First-principles data

formula	case	method	remark	core-level O 1s binding-energy shift (relative to its element's mean in the defect-free film) [eV]
low-density a-InGaZnO4 model with ρ = 4.75 g·cm⁻³	O atom (of a hydroxyl; neighbours In at 2.23 Å (which has 5 O), In at 2.26 Å (5 O), Zn at 2.37 Å (4 O); H at 0.966 Å; 0.97 Å from the defect) at interstitial H (charge +1; as a hydroxyl; nearest metals In at 2.7 Å, In at 2.8 Å, Zn at 2.9 Å, In at 3.2 Å and In at 3.6 Å)	HSE06 ΔSCF on r2SCAN geometries	a learned potential made the glass; includes a lasting rearrangement of the glass; without the cell's charged background, about 0.2 eV higher per unit of positive charge	1.96